At the r²SCAN-D4//ωB97X-D3(BJ) level, the gas-phase dissociative ionization e⁻ + SiF3(NHMe) → SiF2(NHMe) + F⁺ + 2 e⁻ (remark: not checked against measurements) shows an E_th (thermochemical, 0 K) of 24.35 eV.